Relaxed structures from a DFT study of a Si vacancy near the interface of Al2O3 on Si(001)

They can include metastable forms and reference structures, such as a clean host or a free molecule. Learned potentials proposed many of the starting structures, and made any amorphous part.

A periodic cell (Al54H4O93Si103), relaxed in HSE06:
254
Lattice="10.8885 0 0 0 10.8885 0 0.0498 0.3116 31.9149" pbc="T T T"
O 9.714 1.781 0.075
O 3.889 7.054 0.067
O 1.078 4.153 0.399
Si 5.02 5.94 0.5
Si 5.973 10.368 0.481
Si 8.285 2.589 0.639
Si 7.749 8.761 0.608
Si 10.645 0.51 0.73
Si 2.941 8.216 0.731
Si 2.38 3.219 0.836
Si 10.818 5.303 0.782
Si 6.755 6.999 1.747
Si 6.811 1.26 1.838
Si 1.305 6.943 1.875
Si 9.476 9.709 1.889
Si 4.072 4.344 1.968
Si 4.285 9.619 1.985
Si 1.376 1.529 2.07
Si 9.146 4.183 2.278
Si 5.539 2.834 3.1
Si 0.037 8.36 3.208
Si 2.874 0.144 3.26
Si 2.708 5.657 3.332
Si 8.205 0.133 3.361
Si 10.821 2.866 3.402
Si 5.58 8.251 3.362
Si 7.214 4.143 4.209
Si 4.208 1.547 4.587
Si 9.651 7.025 4.649
Si 1.492 9.643 4.575
Si 9.615 1.416 4.738
Si 1.398 4.231 4.659
Si 4.184 6.912 4.655
Si 6.906 9.626 4.711
Si 5.743 5.518 5.744
Si 8.256 2.863 5.937
Si 0.161 0.082 5.99
Si 5.529 0.158 5.979
Si 2.83 2.875 5.953
Si 0.075 5.613 5.994
Si 2.832 8.293 5.981
Si 8.289 8.303 6.038
Si 4.3 4.231 7.2
Si 1.481 1.499 7.33
Si 6.902 1.518 7.329
Si 9.602 4.228 7.321
Si 6.91 6.893 7.296
Si 1.477 6.951 7.348
Si 4.165 9.677 7.334
Si 9.679 9.662 7.362
Si 2.914 5.574 8.611
Si 2.812 0.132 8.704
Si 8.302 0.159 8.674
Si 0.093 2.86 8.667
Si 5.54 2.882 8.666
Si 8.264 5.577 8.696
Si 0.123 8.305 8.714
Si 5.545 8.286 8.65
Si 4.184 1.509 10.014
Si 1.505 4.224 9.972
Si 6.903 4.221 10.05
Si 4.204 6.935 10.045
Si 9.628 6.962 10.039
Si 6.934 9.656 10.001
Si 9.634 1.511 10.077
Si 1.453 9.67 10.088
Si 5.588 0.167 11.332
Si 0.133 5.598 11.328
Si 2.806 2.842 11.364
Si 8.235 2.857 11.424
Si 5.595 5.607 11.424
Si 2.824 8.284 11.402
Si 8.271 8.314 11.414
Si 0.085 0.137 11.462
Si 4.245 9.685 12.65
Si 4.214 4.177 12.676
Si 9.614 4.288 12.676
Si 1.459 1.52 12.793
Si 6.884 1.478 12.814
Si 1.44 6.925 12.761
Si 6.96 6.964 12.834
Si 9.572 9.68 12.832
Si 10.891 2.935 14.043
Si 2.873 5.515 13.997
Si 2.915 10.993 14.037
Si 5.502 2.861 14.144
Si 0.04 8.269 14.138
Si 5.581 8.416 14.086
Si 8.342 5.572 14.195
Si 8.199 0.145 14.256
Si 1.479 4.194 15.349
Si 4.204 6.965 15.253
Si 1.494 9.667 15.331
Si 4.14 1.484 15.541
Si 9.541 1.654 15.508
Si 6.894 4.196 15.503
Si 9.642 6.95 15.664
Si 6.81 9.69 15.698
Si 0.517 0.601 16.371
Si 2.19 2.29 16.553
Si 5.755 5.898 16.627
Si 2.713 8.13 16.596
Si 0.551 5.807 16.744
Si 7.991 2.727 17.033
Si 8.015 8.112 17.011
Si 5.627 0.441 17.073
O 1.608 7.014 17.125
O 6.897 6.92 17.263
O 6.997 1.387 17.494
H 0.21 0.306 17.801
H 4.989 5.332 17.754
O 3.601 8.714 17.797
O 2.177 2.362 18.217
O 0.451 5.054 18.198
O 8.546 8.762 18.384
O 8.301 3.347 18.467
O 5.212 0.395 18.707
Al 1.059 3.631 19.244
Al 1.608 0.856 19.275
O 1.479 10.036 19.3
Al 7.033 0.898 19.397
Al 3.723 8.266 19.454
O 8.788 0.611 19.604
O 2.488 4.669 19.619
O 5.421 7.603 19.63
O 0.345 2.054 19.685
O 5.388 4.705 19.838
Al 1.15 6.047 19.759
O 7.906 5.608 19.869
Al 8.646 9.637 19.925
O 2.236 7.477 20
Al 7.644 3.772 20.139
Al 6.245 6.145 20.072
O 10.681 7.203 20.105
O 6.584 2.303 20.308
O 6.91 10.169 20.292
Al 4.447 0.228 20.391
Al 0.846 8.781 20.366
O 2.899 1.064 20.49
Al 9.833 1.601 20.631
Al 3.889 4.428 20.601
O 0.26 4.675 20.57
Al 9.108 6.632 20.708
O 4.285 9.423 20.67
O 10.156 9.62 20.82
Al 6.019 8.737 20.954
O 8.06 8.106 21.084
O 9.065 3.129 21.163
O 4.127 3.029 21.642
O 6.107 6.59 21.817
O 5.233 0.735 21.906
O 10.6 0.925 22.049
O 3.399 5.49 22.036
Al 2.804 1.899 22.055
Al 5.849 2.502 22.062
O 6.927 4.05 22.064
Al 10.424 4.44 22.142
O 1.359 9.192 22.128
O 9.074 5.692 22.236
O 1.528 3.116 22.391
Al 10.628 10.028 22.528
O 6.2 9.14 22.726
Al 4.649 6.464 22.773
O 7.352 1.673 22.92
Al 8.186 8.441 22.89
Al 6.653 10.933 22.912
Al 8.318 3.12 22.973
Al 2.157 4.645 22.999
O 0.703 5.605 23.063
Al 7.21 5.572 23.109
O 9.974 8.299 23.194
O 2.153 0.885 23.322
O 3.965 7.964 23.264
O 8.33 10.213 23.263
O 10.064 3.17 23.436
Al 2.403 8.753 23.428
Al 0.421 1.809 23.503
O 5.267 2.736 23.978
O 5.472 5.565 24.011
Al 10.882 6.986 23.961
O 7.639 7.149 23.968
O 7.955 4.352 24.316
Al 4.956 9.181 24.274
O 10.733 10.81 24.253
O 2.952 4.167 24.482
O 5.705 10.827 24.489
O 1.44 7.835 24.598
Al 4.728 4.204 24.724
O 3.173 9.755 24.723
Al 9.115 10.479 24.847
Al 2.116 0.432 25.08
Al 5.058 1.422 25.091
O 1.024 2.05 25.289
O 10.254 6.149 25.382
Al 8.86 5.068 25.605
O 5.685 8.291 25.641
O 3.424 1.561 25.672
Al 7.377 7.684 25.655
O 8.535 9.045 25.71
Al 2.312 3.122 25.861
O 8.517 0.599 26.195
Al 1.961 8.442 26.224
O 4.481 4.341 26.499
O 7.722 6.112 26.456
O 1.418 10.23 26.463
O 5.845 2.003 26.578
O 1.809 4.872 26.691
O 9.842 4.238 26.845
O 3.434 7.433 26.754
Al 0.231 5.764 26.973
Al 3.396 5.705 27.075
Al 7.328 1.369 27.198
O 0.757 7.536 27.221
Al 5.164 8.113 27.41
Al 8.199 9.76 27.363
O 2.747 2.86 27.711
Al 4.712 2.857 27.701
O 7.217 8.291 27.671
Al 0.383 10.883 27.767
Al 9.627 2.997 28.028
O 9.907 9.744 27.962
O 7.923 2.642 28.209
O 5.622 6.538 28.243
Al 7.59 6.596 28.182
O 7.021 10.882 28.224
O 10.59 1.549 28.346
O 4.653 9.425 28.367
Al 10.598 8.161 28.521
O 9.386 6.924 28.617
Al 1.862 4.229 28.737
O 4.402 1.352 28.806
O 0.453 5.278 28.752
O 3.299 5.277 28.839
Al 2.673 1.568 28.97
O 5.582 3.769 28.978
O 1.755 10.972 28.979
Al 5.42 10.744 29.12
O 7.919 5.227 29.295
Al 4.978 5.397 29.406
Al 7.263 3.64 29.578
O 9.846 3.53 29.71
Al 9.755 5.429 29.704
O 1.609 2.77 29.84
O 0.487 8.642 29.929
Al 10.841 2.142 30.203
Al 1.325 9.997 30.429
O 5.673 10.881 30.836
O 5.485 5.584 31.017
O 0.347 0.523 31.071
H 8.249 8.73 31.143
O 7.512 3.22 31.218
O 10.073 5.921 31.343
H 3.122 2.999 31.552
O 2.506 9.637 31.583

A periodic cell (Al54H4O93Si103, charge -1, net moment 1 μB), relaxed in HSE06:
254
Lattice="10.8885 0 0 0 10.8885 0 0.0498 0.3116 31.9149" pbc="T T T"
O 3.976 7.081 0.058
Si 8.387 2.568 0.526
Si 0.271 5.348 0.491
Si 5.099 5.968 0.511
Si 6.031 10.459 0.5
Si 2.625 3.26 0.622
Si 7.777 8.826 0.612
Si 10.707 0.439 0.671
Si 3.044 8.268 0.707
Si 6.827 7.023 1.748
Si 9.619 4.166 1.819
Si 1.397 6.981 1.827
Si 6.881 1.381 1.856
Si 1.432 1.635 1.902
Si 9.526 9.693 1.907
Si 4.138 4.392 1.982
Si 4.348 9.67 1.992
Si 2.871 0.201 3.197
Si 5.627 2.958 3.185
Si 10.844 8.222 3.223
Si 8.232 0.159 3.34
Si 0.016 2.91 3.33
Si 2.729 5.677 3.317
Si 5.611 8.253 3.368
Si 7.106 4.438 4.457
Si 9.389 6.764 4.508
Si 1.414 9.668 4.489
Si 4.217 1.592 4.555
Si 9.586 1.526 4.679
Si 1.404 4.277 4.657
Si 4.155 6.966 4.669
Si 6.925 9.65 4.704
Si 0.102 0.13 5.932
Si 2.813 2.892 5.945
Si 8.211 2.951 5.942
Si 5.579 5.565 5.907
Si 2.775 8.365 5.94
Si 5.521 0.186 5.957
Si 0.01 5.644 5.953
Si 8.29 8.256 5.983
Si 1.446 1.51 7.3
Si 6.889 1.55 7.316
Si 4.189 4.251 7.286
Si 9.597 4.25 7.333
Si 6.868 6.949 7.326
Si 1.423 6.984 7.301
Si 4.141 9.708 7.311
Si 9.634 9.669 7.306
Si 2.816 5.612 8.638
Si 2.785 0.157 8.684
Si 8.268 0.161 8.651
Si 0.07 2.868 8.667
Si 5.512 2.899 8.671
Si 8.237 5.604 8.692
Si 0.088 8.34 8.683
Si 5.507 8.329 8.666
Si 4.154 1.526 10.012
Si 1.446 4.245 9.996
Si 6.879 4.242 10.046
Si 4.161 6.956 10.041
Si 9.6 6.994 10.026
Si 6.9 9.687 10.01
Si 9.602 1.512 10.061
Si 1.426 9.688 10.069
Si 5.555 0.19 11.341
Si 0.081 5.622 11.339
Si 2.779 2.863 11.364
Si 8.206 2.866 11.414
Si 5.562 5.624 11.417
Si 2.79 8.305 11.4
Si 8.242 8.332 11.411
Si 0.059 0.149 11.452
Si 4.194 4.189 12.677
Si 9.573 4.299 12.679
Si 4.215 9.698 12.652
Si 1.432 1.531 12.787
Si 6.857 1.496 12.817
Si 1.411 6.94 12.759
Si 6.932 6.976 12.83
Si 9.549 9.691 12.83
Si 10.863 2.946 14.037
Si 2.848 5.526 13.991
Si 2.889 11.007 14.04
Si 10.906 8.281 14.142
Si 5.555 8.427 14.084
Si 5.48 2.874 14.155
Si 8.305 5.578 14.201
Si 8.173 0.154 14.253
Si 4.184 6.969 15.248
Si 1.459 4.197 15.341
Si 1.476 9.675 15.337
Si 9.519 1.659 15.504
Si 6.871 4.199 15.524
Si 4.121 1.49 15.551
Si 9.621 6.952 15.66
Si 6.789 9.695 15.698
Si 0.492 0.606 16.373
Si 2.166 2.294 16.555
Si 5.728 5.904 16.634
Si 2.7 8.134 16.598
Si 0.536 5.81 16.736
Si 7.981 2.72 17.046
Si 7.997 8.112 17.005
Si 5.612 0.443 17.086
O 1.588 7.022 17.113
O 6.875 6.925 17.261
O 6.983 1.385 17.504
H 0.183 0.313 17.803
H 4.962 5.345 17.764
O 3.598 8.697 17.801
O 2.151 2.361 18.218
O 0.454 5.051 18.184
O 8.537 8.757 18.373
O 8.32 3.325 18.48
O 5.203 0.386 18.723
Al 1.595 0.847 19.274
Al 1.015 3.623 19.255
O 1.469 10.027 19.292
Al 7.022 0.873 19.416
Al 3.722 8.242 19.459
O 8.776 0.583 19.608
O 5.416 7.573 19.648
O 0.328 2.034 19.693
O 2.445 4.646 19.662
O 5.345 4.696 19.843
Al 1.131 6.036 19.764
O 7.902 5.568 19.887
Al 8.639 9.598 19.931
O 2.229 7.461 19.994
Al 6.239 6.108 20.096
O 10.674 7.199 20.103
Al 7.677 3.736 20.166
O 6.587 2.29 20.316
O 6.908 10.133 20.295
Al 4.427 0.219 20.411
Al 0.841 8.77 20.363
O 2.878 1.056 20.496
O 0.171 4.686 20.534
Al 9.825 1.556 20.644
Al 3.863 4.405 20.625
Al 9.128 6.567 20.732
O 4.276 9.408 20.668
O 10.152 9.602 20.815
Al 6.007 8.713 20.961
O 8.074 8.061 21.086
O 9.079 3.085 21.188
O 4.112 3 21.663
O 6.12 6.558 21.833
O 5.251 0.711 21.905
Al 2.728 1.925 22.044
O 3.406 5.476 22.05
O 10.587 0.885 22.057
Al 5.848 2.484 22.089
O 6.939 4.024 22.073
O 1.353 9.172 22.126
Al 10.483 4.367 22.163
O 1.479 3.174 22.309
O 9.095 5.637 22.265
Al 10.607 9.989 22.531
O 6.196 9.113 22.723
Al 4.665 6.429 22.792
O 7.374 1.639 22.915
Al 8.19 8.394 22.891
Al 6.667 10.905 22.9
Al 8.328 3.096 22.994
Al 2.179 4.626 23.023
Al 7.219 5.537 23.132
O 0.724 5.585 23.064
O 9.98 8.263 23.194
O 8.338 10.171 23.233
O 2.088 0.91 23.311
O 3.974 7.927 23.256
Al 2.416 8.719 23.41
O 10.069 3.112 23.476
Al 0.358 1.706 23.577
O 5.336 2.733 23.994
O 5.484 5.529 24.025
Al 10.889 6.951 23.966
O 7.631 7.124 23.985
O 7.964 4.322 24.342
Al 4.961 9.166 24.262
O 10.688 10.797 24.256
O 2.989 4.04 24.442
O 5.757 10.799 24.494
O 1.458 7.809 24.592
O 3.208 9.769 24.633
Al 4.738 4.179 24.765
Al 9.072 10.463 24.839
Al 2.172 0.402 25.066
Al 5.103 1.401 25.082
O 1.021 1.974 25.343
O 10.243 6.123 25.372
O 3.463 1.507 25.595
Al 8.853 5.068 25.628
Al 7.342 7.67 25.674
O 5.638 8.257 25.651
O 8.501 9.034 25.697
Al 2.294 3.099 25.894
O 8.503 0.591 26.185
Al 1.942 8.356 26.244
O 1.45 10.155 26.428
O 4.484 4.377 26.535
O 1.793 4.879 26.49
O 7.698 6.094 26.474
O 5.852 2.002 26.587
O 3.398 7.36 26.845
O 9.856 4.259 26.886
Al 0.285 5.679 26.946
Al 7.334 1.365 27.206
Al 3.264 5.597 27.166
O 0.718 7.474 27.19
Al 5.113 8.076 27.433
Al 8.194 9.749 27.359
O 2.831 2.786 27.623
Al 4.688 2.848 27.695
O 7.202 8.286 27.652
Al 0.419 10.851 27.721
O 9.921 9.727 27.929
Al 9.682 2.983 28.034
O 7.97 2.641 28.195
Al 7.563 6.601 28.195
O 7.034 10.878 28.235
O 10.591 1.5 28.346
O 5.633 6.547 28.32
O 4.663 9.412 28.393
Al 10.6 8.137 28.487
O 9.343 6.957 28.627
O 4.431 1.35 28.85
O 0.512 5.337 28.788
Al 2.692 1.611 28.907
O 1.795 10.99 28.912
O 5.584 3.77 28.965
O 3.25 5.238 28.993
Al 5.426 10.745 29.139
O 7.94 5.206 29.289
Al 4.981 5.379 29.442
Al 7.257 3.625 29.53
Al 9.748 5.452 29.628
O 9.951 3.531 29.706
Al 1.758 4.518 29.704
O 0.611 8.613 29.824
O 1.64 2.707 29.913
Al 10.852 2.031 30.158
Al 1.439 9.966 30.342
O 5.719 10.9 30.853
O 0.414 0.417 31.03
O 5.521 5.543 31.048
O 7.548 3.157 31.144
H 8.26 8.797 31.139
O 10.289 6.055 31.167
H 3.506 2.941 31.48
O 2.616 9.635 31.509
O 1.652 4.7 31.615
O 9.768 1.936 31.844

A periodic cell (Al54H4O93Si103, charge -3, net moment 1 μB), relaxed in HSE06:
254
Lattice="10.8885 0 0 0 10.8885 0 0.0498 0.3116 31.9149" pbc="T T T"
O 4.033 7.064 0.105
Si 6.054 10.441 0.531
Si 8.446 2.611 0.559
Si 2.622 3.262 0.646
Si 0.203 5.302 0.553
Si 5.158 5.953 0.577
Si 10.721 0.434 0.698
Si 3.064 8.228 0.742
Si 7.762 8.767 0.685
Si 1.377 6.966 1.841
Si 6.896 1.393 1.852
Si 1.432 1.636 1.933
Si 9.472 4.303 1.884
Si 6.903 6.929 1.876
Si 9.535 9.686 1.925
Si 4.143 4.373 2.009
Si 4.351 9.667 2.013
Si 2.871 0.201 3.204
Si 5.617 2.936 3.217
Si 8.232 0.166 3.343
Si 10.862 2.958 3.256
Si 2.724 5.678 3.325
Si 10.859 8.237 3.262
Si 5.614 8.243 3.378
Si 7.118 4.509 4.318
Si 9.324 6.762 4.393
Si 1.412 9.693 4.484
Si 4.197 1.59 4.551
Si 1.36 4.288 4.638
Si 9.577 1.574 4.655
Si 4.148 6.968 4.683
Si 6.926 9.654 4.712
Si 0.085 0.161 5.913
Si 2.789 2.911 5.926
Si 8.157 3.002 5.875
Si 5.583 5.533 5.869
Si 10.854 5.7 5.895
Si 2.759 8.378 5.937
Si 5.514 0.197 5.954
Si 8.328 8.261 5.953
Si 1.432 1.528 7.288
Si 6.892 1.58 7.291
Si 4.168 4.276 7.269
Si 9.574 4.274 7.277
Si 1.398 6.986 7.28
Si 6.867 6.954 7.276
Si 4.135 9.715 7.304
Si 9.614 9.7 7.293
Si 8.256 0.188 8.641
Si 0.046 2.897 8.635
Si 5.497 2.915 8.646
Si 2.797 5.627 8.626
Si 5.511 8.328 8.64
Si 2.775 0.171 8.67
Si 8.227 5.618 8.66
Si 0.075 8.359 8.661
Si 4.146 1.541 9.997
Si 9.591 1.538 10.048
Si 1.426 4.261 9.981
Si 6.869 4.258 10.024
Si 4.156 6.966 10.024
Si 9.587 7.007 10.004
Si 6.893 9.697 9.991
Si 1.415 9.7 10.054
Si 5.547 0.201 11.325
Si 2.765 2.878 11.348
Si 0.064 5.638 11.328
Si 0.049 0.166 11.436
Si 8.195 2.888 11.403
Si 5.557 5.636 11.404
Si 2.784 8.318 11.384
Si 8.232 8.342 11.398
Si 4.208 9.711 12.642
Si 4.185 4.201 12.665
Si 9.56 4.317 12.675
Si 1.403 6.953 12.746
Si 1.424 1.543 12.778
Si 6.85 1.508 12.803
Si 6.928 6.984 12.821
Si 9.542 9.702 12.816
Si 10.855 2.961 14.029
Si 2.841 5.539 13.981
Si 2.882 11.017 14.033
Si 5.473 2.884 14.145
Si 10.899 8.293 14.134
Si 5.548 8.437 14.074
Si 8.167 0.167 14.243
Si 8.297 5.59 14.203
Si 4.179 6.98 15.243
Si 1.454 4.209 15.336
Si 1.472 9.682 15.334
Si 4.119 1.498 15.546
Si 9.515 1.669 15.501
Si 6.862 4.206 15.524
Si 9.619 6.961 15.66
Si 6.787 9.701 15.69
Si 0.495 0.619 16.367
Si 2.166 2.305 16.548
Si 5.723 5.916 16.63
Si 2.696 8.14 16.596
Si 0.535 5.818 16.736
Si 7.975 2.728 17.042
Si 7.994 8.119 17.003
Si 5.609 0.446 17.078
O 1.588 7.027 17.129
O 6.868 6.935 17.27
O 6.979 1.388 17.512
H 0.196 0.335 17.804
H 4.954 5.368 17.766
O 3.588 8.703 17.809
O 2.146 2.367 18.219
O 0.455 5.056 18.191
O 8.529 8.758 18.382
O 8.309 3.326 18.485
O 5.202 0.388 18.724
Al 1.023 3.621 19.249
Al 1.591 0.847 19.266
O 1.462 10.026 19.308
Al 7.018 0.875 19.408
Al 3.715 8.244 19.462
O 8.773 0.582 19.614
O 0.328 2.036 19.699
O 2.452 4.645 19.662
O 5.408 7.572 19.657
Al 1.129 6.033 19.761
O 5.348 4.69 19.853
O 7.898 5.57 19.892
Al 8.633 9.599 19.936
O 2.225 7.459 20.003
Al 6.235 6.108 20.098
O 10.67 7.193 20.111
Al 7.667 3.735 20.166
O 6.582 2.285 20.322
O 6.902 10.134 20.3
Al 4.43 0.22 20.407
Al 0.835 8.767 20.373
O 2.88 1.057 20.491
O 0.183 4.677 20.542
Al 9.823 1.558 20.646
Al 3.863 4.4 20.631
Al 9.12 6.573 20.739
O 4.273 9.41 20.671
O 10.144 9.595 20.824
Al 6.004 8.713 20.968
O 8.067 8.061 21.096
O 9.073 3.085 21.186
O 4.112 2.994 21.668
O 6.115 6.553 21.836
O 5.245 0.708 21.911
O 10.583 0.883 22.059
Al 2.735 1.908 22.051
Al 5.846 2.48 22.098
O 6.937 4.021 22.078
O 3.404 5.468 22.055
O 1.345 9.165 22.134
Al 10.478 4.372 22.166
O 1.485 3.156 22.327
O 9.093 5.635 22.265
Al 10.598 9.986 22.541
O 6.194 9.11 22.729
Al 4.662 6.424 22.798
O 7.374 1.635 22.913
Al 8.187 8.392 22.907
Al 6.665 10.9 22.906
Al 8.326 3.093 22.997
Al 2.18 4.614 23.034
Al 7.215 5.532 23.144
O 0.725 5.577 23.07
O 9.978 8.25 23.202
O 8.343 10.171 23.23
O 2.087 0.885 23.306
O 3.97 7.924 23.253
Al 2.41 8.715 23.42
O 10.068 3.111 23.468
Al 0.37 1.711 23.572
O 5.343 2.728 24.001
O 5.484 5.521 24.025
Al 10.888 6.941 23.983
O 7.623 7.118 23.991
O 7.965 4.314 24.345
Al 4.954 9.162 24.275
O 10.689 10.79 24.258
O 3.001 4.032 24.445
O 5.754 10.795 24.497
O 1.458 7.802 24.598
O 3.204 9.761 24.638
Al 4.745 4.175 24.782
Al 9.07 10.471 24.847
Al 2.16 0.392 25.079
Al 5.105 1.397 25.097
O 1.029 1.981 25.325
O 10.239 6.096 25.374
O 3.46 1.493 25.579
Al 8.853 5.043 25.649
Al 7.333 7.659 25.69
O 5.625 8.241 25.651
O 8.475 9.04 25.681
Al 2.304 3.091 25.903
O 8.483 0.61 26.162
Al 1.937 8.345 26.263
O 1.448 10.144 26.45
O 4.499 4.385 26.542
O 1.805 4.869 26.487
O 7.693 6.076 26.479
O 5.854 2.008 26.592
O 9.865 4.223 26.886
O 3.392 7.352 26.861
Al 0.291 5.65 26.961
Al 7.337 1.37 27.22
Al 3.267 5.584 27.198
O 0.7 7.453 27.168
Al 5.109 8.068 27.449
Al 8.177 9.742 27.356
O 2.864 2.777 27.612
O 7.198 8.266 27.633
Al 4.71 2.858 27.723
Al 0.438 10.809 27.8
O 9.896 9.713 27.892
Al 9.693 2.96 28.064
O 7.972 2.64 28.208
Al 7.561 6.584 28.21
O 7.033 10.87 28.226
O 5.63 6.545 28.341
O 10.588 1.468 28.38
O 4.674 9.426 28.378
Al 10.583 8.13 28.46
O 9.339 6.949 28.622
O 0.523 5.337 28.782
O 4.455 1.364 28.868
Al 2.711 1.638 28.932
O 1.848 11.008 28.927
O 5.598 3.786 28.981
O 3.255 5.235 29.012
Al 5.432 10.743 29.169
O 7.952 5.198 29.292
Al 4.984 5.388 29.494
Al 7.266 3.622 29.569
O 9.97 3.536 29.71
Al 9.761 5.448 29.652
O 0.646 8.702 29.709
Al 1.751 4.542 29.765
O 1.64 2.722 29.898
Al 10.86 2.034 30.213
Al 1.491 9.983 30.367
O 5.744 10.871 30.866
O 0.47 0.415 31.055
O 5.563 5.548 31.08
O 10.344 6.076 31.148
O 7.587 3.14 31.156
H 8.242 8.742 31.203
H 3.505 2.929 31.503
O 2.663 9.559 31.488
O 1.671 4.695 31.618
O 9.792 1.916 31.826
